Calculated properties

| Compound | Space group | System | Method | Remark | Result |
|---|---|---|---|---|---|
| AlN(0001) with 3 NH2 + 1 NH3 per four top-layer Al atoms, one on each | - | etch step *Al + *NH2 + HF(g) + H2O(g) → *Al-F + H2O(g) + NH3(g) (HF turning NH2 into NH3, with H2O as the proton's relay), 1.00 nm² supercell | r²SCAN+rVV10 | the polar slab has an unscreened field | new Al-F bond length in the product 1.72 Å |
| non-crystalline SiO2 | - | reaction Si-O + NH3 → Si-NH2 + H-O of one molecule with one Si-O bond, one bond chosen as representative, 1.63 Å long, coordination 4 O at the attacked Si and 2 Si at the leaving O, angle at that O 125° | rev-vdW-DF2 on r²SCAN+rVV10 geometries | barely checked against measurements; a learned potential made the glass; probably about 0.2 eV too low, to judge by coupled cluster on molecules | relative TS energy ΔE_TS (w.r.t. the gas-phase reactant and guest-free glass) 1.70 eV; E_act with respect to the molecule's most favorable state next to the bond 1.89 eV |
| reaction Ru(EtCp)(dmpd)* + O* → Ru(CH3C(CH2)CC(CH2)CH3)(EtCp)* + OH* on Ru(10-11) | - | dmpd: 2,4-dimethylpentadienyl | rev-vdW-DF2 | this method missed its lab check | activation energy E_a (reference: reactants adsorbed separately) 1.72 eV |
| otherwise hydrogen-covered (0001) face of 4H-SiC with bilayer steps | - | reaction Br* + H* → HBr(g) (recombinative desorption) at an atom of a step's edge and a top atom bonded to it (C-Br and Si-H), surface cell area 2.62 nm² | r²SCAN+rVV10 | this method missed its lab check on barriers; a spin crossing wasn't calculated; a structure isn't fully relaxed; its electronic state is in doubt | forward reaction barrier, E_a,fwd 2.22 eV |
| surface reaction HCHO_ads → HCO_ads + H_ads on single-crystal Ni(111) | - | - | harmonic transition-state theory on RPBE//rev-vdW-DF2 | - | base-10 logarithm of the forward reaction rate constant in s⁻¹ at 200 °C 10.9; base-10 logarithm of the forward reaction rate constant in s⁻¹ at 300 °C 11.3; base-10 logarithm of the forward reaction rate constant in s⁻¹ at 400 °C 11.6; 300 °C reverse rate constant per site at unit coverages, log10(k/s⁻¹) 7.0; log10 of the reactive sticking probability at 300 °C -4.3 |
| the gas-phase dissociative electron attachment e⁻ + AlH2(SMe) → AlH2⁻ + SMe | - | - | CCSD(T)//ωB97X-D3(BJ) | not checked against measurements | thermodynamic energy threshold E_thr at 0 K 2.79 eV |
| the reaction Al(CH3CH(CH2)CH3)2(N(CH3)2)* → Al(CH3CH(CH2)CH3)2* + N(CH3)2* on Al-terminated γ-TiAl(110) | - | - | harmonic transition-state theory on r²SCAN+rVV10//rev-vdW-DF2 | the same calculation in rev-vdW-DF2 missed its lab check on barriers; the slab's lower magnetic state isn't used | base-10 logarithm of the forward reaction rate constant in s⁻¹ at 200 °C 7.0; base-10 logarithm of the forward reaction rate constant in s⁻¹ at 300 °C 8.1; base-10 logarithm of the forward reaction rate constant in s⁻¹ at 400 °C 8.9; 300 °C reverse rate constant per site at unit coverages, log10(k/s⁻¹) 7.2; log10 of the reactive sticking probability at 300 °C 0.0 |
| the reaction Co(iPr-dad)2* → Co(CH3CH(CH3)NCHCNCH(CH3)CH3)(iPr-dad)* + H* on Si-terminated CoSi2(111) | - | iPr-dad: 1,4-diisopropyl-1,4-diazabutadiene | harmonic transition-state theory on RPBE//rev-vdW-DF2 | the reactant is unbound in this method, so this means little | base-10 logarithm of the forward reaction rate constant in s⁻¹ at 200 °C 4.4; base-10 logarithm of the forward reaction rate constant in s⁻¹ at 300 °C 5.8; base-10 logarithm of the forward reaction rate constant in s⁻¹ at 400 °C 6.9 |
| B3 aluminum arsenide | - | As vacancy, 1E20 defects/cc, defect charge +3, free-carrier scattering off | HSE06 (partly with r²SCAN force constants) + T-matrix and Boltzmann transport | the same calculation in r2SCAN missed its lab check on dopants that give free carriers; the defect's scattering is probably a little low; a lower structure may have been missed; this charge state may not be the stable one | lattice contribution to thermal conductivity at 300 K including boundary scattering with L_b = 20 nm 5.21 W/m-K; lattice contribution to thermal conductivity at 300 K including boundary scattering with L_b = 100 nm 8.87 W/m-K; lattice contribution to thermal conductivity at 300 K including boundary scattering with L_b = 1000 nm 13.9 W/m-K |
| SiHMe3 adsorbed on bare NiAl(110) | - | coverage 1.08 per nm², intact | rev-vdW-DF2 | the same calculation in r2SCAN+rVV10 missed its lab check | binding energy to the surface (negative if bound) -0.49 eV |
| amorphous InGaO_x (In/Ga = 1/1) | - | In atom (with a share of the trapped electrons; neighbours O at 2.14, 2.16, 2.30, 2.31 and 2.38 Å; nearest metal In at 3.02 Å; 3.11 Å from the defect) at interstitial H (charge -1; as a hydroxyl; nearest metals Ga at 2.4 Å, Ga at 2.4 Å, Ga at 2.6 Å, In at 2.9 Å and In at 3.1 Å) | r2SCAN | not checked against measurements; a learned potential made the glass; it may ionize in a larger cell; metals trap two of the electrons, and in HSE06 such forms are almost never as stable as charge +1; includes a lasting rearrangement of the glass; without the cell's charged background, about 0.2 eV higher per unit of positive charge; with the core hole its sign may differ | initial-state In 1s binding energy relative to the average for indium in the defect-free film 0.54 eV; initial-state In 1s core-level shift (CLS) from the same atom's binding energy in the pristine structure 0.29 eV |
| wurtzite GaN doped with 8.33% La on the cation sites | - | ε = +3% (biaxial), (0001) film, Ga44La4N48 SQS supercell, collective wurtzite-to-wurtzite inversion via the layered-hexagonal geometry | HSE06 on r²SCAN+rVV10 geometries | not checked against measurements | polarization switching barrier 398.1 meV per formula unit |
| gaseous BMe(OMe) | - | name: methoxo(methyl)boron | binary-encounter-Bethe (BEB) theory on Hartree-Fock orbitals with an ωB97M-V threshold | not checked against measurements | σ_ion (total, electron impact, 50 eV) 8.43 Å²; σ_ion (total, electron impact, 70 eV) 9.05 Å²; σ_ion (total, electron impact, 100 eV) 8.90 Å²; σ_ion (total, electron impact, 200 eV) 7.16 Å²; σ_ion (total, electron impact, 500 eV) 4.25 Å²; σ_ion (total, electron impact, 1000 eV) 2.59 Å² |
| gaseous Ti(NMe2)3⁻ | - | triplet, anion of: tris(dimethylamido)titanium | r²SCAN-D4//ωB97X-D3(BJ) | the singlet is spin-contaminated, so the true gap may differ much; a ground state's spin is unsure | singlet–triplet electronic energy gap (E_S − E_T) 0.10 eV |
| fluorine interstitial (F_i) in a-In-Ga-Zn-O with In:Ga:Zn = 2:1:3 | - | fluoride when the charge is -1, F bridging Zn, Zn and In at 1.95, 1.96 and 2.60 Å respectively, Fermi level at the CB minimum, μ_F taken from ½F2 | HSE06 | a learned potential made the glass; not checked against measurements; one site in one model | formation energy of the defect in the -1 charge state -2.87 eV |
| an O vacancy near the interface of amorphous HfO2 on amorphous In3GaZn2O8 | - | 6.3 Å into the amorphous In3GaZn2O8 from interface 2, total charge +2, reaction: H in the O vacancy + H on a nearby anion → the vacancy + H2 | HSE06 | one path at one site in one model; an end point may not be fully relaxed; the end is hardly a minimum; the products have a lower arrangement; not checked against measurements | backward barrier 0.02 eV; energy change of the reaction (products minus reactants) 1.48 eV |
| cubic molybdenum (Mo) | Im-3m | substitutional-interstitial Al-N pair (Al on the Mo site), supercell with 108 lattice sites | r2SCAN | not checked against measurements; the interaction reaches far, so further shells and periodic images may matter | binding energy (most stable structure identified, positive for attraction and negative for repulsion) 0.723 eV |
| Hf-doped rutile TiO2 (1 Hf replacing Ti in 8 formula units) | - | epitaxial (110) film fully strained on a RuO2 substrate, P1 phase, parent rutile axes a ≤ b | LDA | not checked against measurements; functionals disagree on how polar it is; for one orientation of the dopants; undoped rutile TiO2 comes out much too soft; includes local shifts around the defects | average Ti polar off-centering along a 0.014 Å; mean Ti polar displacement along the b axis 0.010 Å; polar displacement parallel to c averaged over titanium sites 0.007 Å |
| interstitial H in amorphous In-Ga-Zn oxide (In:Ga:Zn = 1:2:1) | - | 171-atom sample no. 3 | HISS + transition-state theory with r²SCAN prefactors | a learned potential made the glass; the activation energy is too high, to judge by measurements | E_a from an Arrhenius fit of the defect diffusivity over 100–400 °C, charge state +1 1.34 eV; log10 D_0 (cm²/s), q = +1, 100–400 °C -0.7 |
| gas-phase dissociative electron attachment e⁻ + TaF5(OMe2) → TaF4(OMe2)⁻ (as loosely held pieces) + F | - | - | B2GP-PLYP-D3(BJ)//ωB97X-D3(BJ) | not checked against measurements | thermodynamic energy threshold E_thr at 0 K 5.07 eV |
| a-Al2O3 slab with 7.2 surface OH per nm² | - | full inhibitor layer of pentanenitrile (bound by BuCN + H* → C5H10N*), grafting density 4.5 molecules/nm², 1.11 nm² simulation cell | r²SCAN+rVV10 | one patch of a glass that a learned potential made; sensitive to the site; the slab has a lower form; this layer may not form | diameter of the largest hole left once the weakest-bound molecule is removed 1.9 Å |
| monoclinic zirconia | - | tellurium replacing oxygen (Te_{O}), 4-coordinate O site, mean O–Zr bond length 2.21 Å, spin-only moments 1 μB (charge +3) and 0 μB (charge +2), charge +2 in a higher-lying local minimum | HSE06 | it has rearranged away from the named sites; one charge is never the lowest (negative U); such values missed their lab check | PL FWHM (0 K, electron capture, initial charge +3) 0.54 eV |
| unsupported 8-cation-layer HfO2 (011) slab cleaved from the monoclinic P21/c phase | - | 2 N substituted for 3 O, 1× per 37 Å² surface cell on each side | r²SCAN+rVV10 | not checked against measurements | interlayer spacing between cation layers 1 and 2 (numbered from the surface, averaged over both faces) 1.347 Å; interlayer spacing between cation layers 2 and 3 (numbered from the surface, averaged over both faces) 2.176 Å; interlayer spacing between cation layers 3 and 4 (numbered from the surface, averaged over both faces) 1.524 Å; interlayer spacing between cation layers 4 and 5 (numbered from the surface, averaged over both faces) 2.148 Å |
| hydroxylated anatase TiO2(001) (4.7 terminal OH nm⁻²) | - | reaction O-H* + SiCl4 → O-SiCl3* + HCl (first ligand exchange), surface cell area 1.28 nm² | ωB97M-V//r²SCAN+rVV10 | r2SCAN+rVV10 missed its lab check on barriers; a lower path may exist; a more strongly bound state lies off this path; the saddle covers only part of the step | ΔE‡ (from the adsorbed state) 0.68 eV; overall energy barrier including desorption (largest rise from any state to a later one) 0.68 eV |
| decomposition of adsorbed CC(O)CHC(C)O to adsorbed CHC(C)O and adsorbed CCO on the Rh(211) surface | - | - | RPBE//rev-vdW-DF2 | - | activation energy (E_a) relative to the adsorbed reactant state 1.00 eV |
| CH3O adsorbed on Ir(111) precovered with 7.8 Cl per nm² | - | 1.03 nm² cell | rev-vdW-DF2 | the layer rearranges into a higher form than its reference, and a lower one may exist; the search may have missed a lower arrangement of the layer | Bader charge on the adsorbate (net) -0.35 e; work function change upon adsorption, ΔΦ -0.29 eV; wavenumber of the stiffest harmonic adsorbate mode 3029 cm^-1 |
| coincidence interface of tetragonal MoSi2(110) with N-terminated WC-type TaN(0001) | - | 4:9 lattice match, 0.1° rotation, strains of 2.8% and 2.5% in TaN | r²SCAN+rVV10 | not checked against measurements; an idealized interface | W_cl inside MoSi2 (interfacial MoSi2 layer stays attached) 4.55 J m⁻² |
| substrate-free Hf0.5Zr0.5O2 film with a thickness of 6 cation layers, cut parallel to the (001) plane of the polar Pca21 crystal | - | polar axis c, Hf and Zr in alternate planes, 1×2 cell, with 2 × (OH⁻ added on the positive face and H⁺ added on the negative face), doped with 2 Y for Hf and 1 O vacancy per 53 Å² cell, dopants in the middle layers | r²SCAN+rVV10 | not checked against measurements; the doped film is only metastable; includes a lasting rearrangement of the host | solution energy E_sol with respect to C-type Y2O3 and monoclinic HfO2 0.031 eV per Y |
| reaction ZrCpCl2* → ZrCpCl* + Cl* on Si-terminated ZrSi2(021) (axes c < a < b) | - | - | harmonic transition-state theory on optB88-vdW//rev-vdW-DF2 | the same calculation in rev-vdW-DF2 missed its lab check on barriers | base-10 logarithm of the forward reaction rate constant in s⁻¹ at 200 °C 4.2; base-10 logarithm of the forward reaction rate constant in s⁻¹ at 300 °C 5.7; base-10 logarithm of the forward reaction rate constant in s⁻¹ at 400 °C 6.8; 300 °C reverse rate constant per site at unit coverages, log10(k/s⁻¹) 7.0 |
| CH3C(CH3)NCCHN on Al/Co-terminated CoAl(110) | - | - | optB88-vdW//rev-vdW-DF2 | the same calculation in rev-vdW-DF2 missed its lab check | ΔE_f (vs. CH4(g), NH3(g), H2(g)) 4.48 eV |
| vacancy-compensated Sr-doped Pca2₁ ZrO2, Sr on 3.12% of cation sites and vacancies on 1.56% of O sites | - | (001) film under +2% biaxial strain, one quasirandom Zr31SrO63 supercell, lowest of the unconstrained polarization-reversal paths found, 32 f.u. reversed | r²SCAN+rVV10 | - | saddle-point volume per cation site 35.33 Å³; theoretical bandgap energy (at the transition state) 3.95 eV |
| amorphous 3:1:2 indium-gallium-zinc oxide | - | Zn atom (bonded to 5 O at 1.92 to 2.21 Å), no defects, quench #1 | LAK on r²SCAN geometries | such values missed their lab check; a learned potential made the glass | zinc-67 quadrupolar coupling C_Q 26.9 MHz |